*AlH(CH3)Br → *AlH(CH3) + *Br on Al3Ti(110) (Al-terminated) / rev-vdW-DF2 / transition-state Al–Br bond length for the bond being broken: 3.11 Å / TS imaginary mode frequency with a frozen slab (absolute value): 38 cm^-1 / Bader charge on the adsorbate in the transition state (net): -1.18 e / ZPVE correction to the forward barrier height: -0.01 eV